Calculated properties

According to r2SCAN+U, Sr2Pb2Cu3CmO8 [P2/m] has a maximum spin moment within an atomic sphere of 6.48 Bohr magnetons.

According to DFT-r2SCAN, Pt2RhMn [P4/mmm] has a maximum spin moment within an atomic sphere of 4.00 Bohr magnetons.